DFT results

r²SCAN-D4//ωB97X-D3(BJ) gives the gas-phase dissociative ionization e⁻ + ClNO → NCl + O⁺ + 2 e⁻ (remark: not checked against measurements) a thermochemical reaction threshold ΔE(0 K) of 19.04 eV.